Computed values

formula; space group; case; theory; result
VC; Fm-3m, #225; in the TaC lattice; DFT-PBE; "mean distance to the nearest neighbour 2.237 Å; mean distance from the V site to its 6 nearest neighbours 2.237 Å"
alpha-Si₃N₄; P31c, #159; -2.4% axial strain along [11-20] at fixed cross-section; DFT-PBE; "mean distance to the nearest neighbour 1.727 Å; shortest distance from Si to its first shell of neighbours 1.719 Å; longest distance from Si to its first shell of neighbours 1.753 Å"
NbV₄C₅; I4/mmm, #139; in the Ta₄NbC₅ lattice; DFT-PBE; "mean distance to the nearest neighbour 2.135 Å; mean distance from the V site to its 6 nearest neighbours 2.230 Å"
PtPdSe4; P21/c; +3% biaxial strain in the (001) plane, other dimensions held; rev-vdW-DF2; "mean distance to the nearest neighbour 2.480 Å; shortest distance from Se to its first shell of neighbours 2.471 Å; longest distance from Se to its first shell of neighbours 2.509 Å"
WIr; Pm-3m; on the lattice of WAg; DFT-PBEsol; "mean distance to the nearest neighbour 2.750 Å; mean distance from the Ir site to its 8 nearest neighbours 2.750 Å"
NbW3S7Se; P3m1; +1.6% uniaxial strain along [11-20], other dimensions held; r²SCAN+D3(BJ); "mean distance to the nearest neighbour 2.430 Å; shortest distance from S to its first shell of neighbours 2.406 Å; longest distance from S to its first shell of neighbours 2.454 Å"
delafossite CuInO2; R-3m; +2.25% biaxial strain in the (11-20) plane, other dimensions held; DFT-PBEsol; "mean distance to the nearest neighbour 1.943 Å; shortest distance from In to its first shell of neighbours 2.209 Å; longest distance from In to its first shell of neighbours 2.232 Å"
AlLiO₂; P4mm, #99; in the LiGaO₂ lattice; rev-vdW-DF2; "mean distance to the nearest neighbour 1.896 Å; mean distance from the Al site to its 4 nearest neighbours 1.896 Å"